PdIr in P$\bar{6}$m2 by LDA -> resistivity times mean free path, ρλ (in the basal plane) 6.098 10⁻¹⁶ Ω m², resistivity times mean free path, ρλ (along c) 4.073 10⁻¹⁶ Ω m²
Ta$_{2}$V in I4/mmm by PBEsol -> resistivity times mean free path, ρλ (in the basal plane) 4.250 10⁻¹⁶ Ω m², resistivity times mean free path, ρλ (along c) 6.478 10⁻¹⁶ Ω m²